DFT results

Sb2Te3, neutral Te vacancy (3-fold site) in a sheet, 35-atom cell by DFT (PBE) => thickness t measured between outermost atomic centres 7.379 angstrom, average outward movement of the atoms coordinating the defect site -0.067 angstrom, largest atomic shift in the host crystal 0.101 angstrom
tantalum disulfide, neutral vacant S site (Va_S) in a sheet, 36-atom host supercell by DFT (r2SCAN) => thickness t measured between outermost atomic centres 3.350 angstrom, average outward movement of the atoms coordinating the defect site 0.457 angstrom, largest atomic shift in the host crystal 0.474 angstrom
lanthanum dihydride, (111) surface slab, thickness of about 10 Å, with substitution of the outermost H by I by DFT (PBEsol) => thickness t measured between outermost atomic centres 10.76 angstrom, distance from a substituted site to the nearest host atom in the film 3.188 angstrom